Calculated properties

rhombohedral Sb [R-3m], +1.5% biaxial strain in the (0001) plane
functional: WC
elastic strain energy: 4.083 meV per atom
mean in-plane normal stress in the tension-positive convention: 1.405 GPa

rhombohedral Bi2MnFeO6 [R3, rhombohedral], +1.5% biaxial strain in the (0001) plane
functional: SevenNet-l3i5 (machine-learned potential)
elastic strain energy: 4.144 meV per atom
mean in-plane normal stress in the tension-positive convention: 3.425 GPa

trigonal ordered Mg0.375Zn0.625O [P3m1, trigonal], -1% biaxial strain in the (11-20) plane
functional: MACE-MPA-0+D3(BJ) (machine-learned potential)
elastic strain energy: 1.273 meV per atom
mean in-plane normal stress in the tension-positive convention: -1.666 GPa

monoclinic ScGa3O6 [Cm, monoclinic], +2% biaxial strain in the (001) plane
functional: PET-OMat-S+D3(BJ) (machine-learned potential)
elastic strain energy: 8.632 meV per atom
mean in-plane normal stress in the tension-positive convention: 5.948 GPa